Simulation summary

With GW (G₀W₀@PBEsol), we obtain for Al2 Bi1 O6 Sc1 (R3) a theoretical band gap of 3.9 eV.